DFT results

Calculations on KGaSe2 [#15] (+2.4% (001) biaxial strain) with HSE06 hybrid DFT yield a calculated energy gap of 3.44 eV.

With r2SCAN meta-GGA, we obtain for MgBe2SeS2 [#9] a volume of 17.9 Å^3/atom.

Calculations on KInCl4 [#82] with r2SCAN meta-GGA yield a directionally averaged hole effective mass (harmonic mean) of 1.493 m₀.

Calculations on La4Sc [R-3m] with r2SCAN meta-GGA yield a lattice constant a of 3.661 Å, a lattice constant c of 44.31 Å, a theoretical density of 5.817 g/cc, an average nearest-neighbor distance of 3.527 Å, a smallest first-neighbour distance of lanthanum of 3.437 Å and a maximum distance from La to its first-shell neighbors of 3.775 Å.